Calculated properties

When a (411)-oriented VPt8 surface [I4/mmm] is calculated with r2SCAN, the surface energy is 1.96 J/m².
When the (100) surface of MnGa2O4 [Fd-3m] is calculated with r2SCAN+U (remark: may be polar), the surface energy is 1.72 J/m².
When a (113)-oriented Ti2TcFe surface [P4/mmm] is calculated with r2SCAN, the surface energy is 2.72 J/m².
We ran r2SCAN on a (221)-oriented Gd3SiO5N surface [Cmc21] (remark: may be polar) and found that its surface energy is 1.23 J/m².
We ran r2SCAN on a (10-12)-oriented Hf7N surface [P63/mmc] and found that its surface energy is 2.10 J/m².
We ran r2SCAN on the (011) surface of Ag2CuSeBr2 [Imm2] and found that its surface energy is 0.16 J/m².
We ran r2SCAN on a (011)-oriented Ge7Si9 surface [P1] (remark: may be polar) and found that its surface energy is 1.42 J/m².
We ran r2SCAN+rVV10 on the (110) surface of RbAuSe [Cmcm] (remark: perhaps lowered by a distortion) and found that its surface energy is 0.27 J/m².
When the (001) surface of RhBiSb [P21/c] is calculated with r2SCAN+rVV10, the surface energy is 1.08 J/m².
When a (001)-oriented Ga2CrS4 surface [C2/m] is calculated with r2SCAN+rVV10, the surface energy is 0.14 J/m².
We ran r2SCAN on a (0001)-oriented V2Cd2C surface [P-3m1] and found that its surface energy is 0.75 J/m².
When a (102)-oriented Li11Ti24N36 surface [Pmmm] is calculated with r2SCAN, the surface energy is 1.23 J/m².